DFT results

DFT-r2SCAN gives SrAg2S2 [I41/amd] a m_e* (DOS) of 0.54 m_0, a N_c at 300 K of 1e+19 cm^-3, a spacing of the two lowest CBs of 0.00 eV, a hole mass of 0.93 m_0, a density of states effective mass of holes of 2.3 m_0 and a 300 K effective density of valence-band states N_V of 8.8e+19 cm^-3.